Calculated properties

| Compound | Space group | Theory | Result |
|---|---|---|---|
| cubic TmHg | Pm-3m | DFT-r2SCAN | average on-site harmonic force constant for thulium 76 N/m; average on-site harmonic force constant for mercury 44 N/m |
| Hg2GeSiP4 | I-4 | DFT-r2SCAN | average on-site harmonic force constant for mercury 78 N/m; average on-site harmonic force constant for germanium 200 N/m; average on-site harmonic force constant for silicon 226 N/m; average on-site harmonic force constant for phosphorus 181 N/m |
| YMgAlS4 | Imma | DFT-r2SCAN | average on-site harmonic force constant for yttrium 158 N/m; average on-site harmonic force constant for magnesium 72 N/m; average on-site harmonic force constant for aluminum 166 N/m; average on-site harmonic force constant for sulfur 122 N/m |
| triclinic BaTa$_{2}$F$_{12}$ | P1 | DFT-r2SCAN | average on-site harmonic force constant for barium 86 N/m; average on-site harmonic force constant for tantalum 741 N/m; average on-site harmonic force constant for fluorine 158 N/m |
| monoclinic MnPdTiSe$_{4}$ | Cm | DFT-r2SCAN | average on-site harmonic force constant for manganese 74 N/m; average on-site harmonic force constant for palladium 83 N/m; average on-site harmonic force constant for titanium 127 N/m; average on-site harmonic force constant for selenium 102 N/m |
| CuZn2GaTe4 | I-42m | r2SCAN+rVV10 | average on-site harmonic force constant for copper 70 N/m; average on-site harmonic force constant for zinc 89 N/m; average on-site harmonic force constant for gallium 127 N/m; average on-site harmonic force constant for tellurium 132 N/m |
| tetragonal BeZnGe$_{2}$As$_{4}$ | I-4 | DFT-r2SCAN | average on-site harmonic force constant for beryllium 117 N/m; average on-site harmonic force constant for zinc 120 N/m; average on-site harmonic force constant for germanium 193 N/m; average on-site harmonic force constant for arsenic 178 N/m |
| cubic MgIn$_{2}$VF$_{6}$ | Fm-3m | r2SCAN+U | average on-site harmonic force constant for magnesium 161 N/m; average on-site harmonic force constant for indium 33 N/m; average on-site harmonic force constant for vanadium 214 N/m; average on-site harmonic force constant for fluorine 76 N/m |
| monoclinic GdBi$_{2}$AuO$_{6}$ | P2/m | DFT-r2SCAN | average on-site harmonic force constant for gadolinium 160 N/m; average on-site harmonic force constant for bismuth 198 N/m; average on-site harmonic force constant for gold 452 N/m; average on-site harmonic force constant for oxygen 159 N/m |
| half-Heusler TmNiBi | - | DFT-r2SCAN | average on-site harmonic force constant for thulium 130 N/m; average on-site harmonic force constant for nickel 92 N/m; average on-site harmonic force constant for bismuth 144 N/m |
| rock-salt thulium nitride | - | DFT-r2SCAN | average on-site harmonic force constant for thulium 224 N/m; average on-site harmonic force constant for nitrogen 163 N/m |
| orthorhombic Y$_{2}$Ni$_{2}$In | Cmmm | DFT-r2SCAN | average on-site harmonic force constant for yttrium 97 N/m; average on-site harmonic force constant for nickel 82 N/m; average on-site harmonic force constant for indium 70 N/m |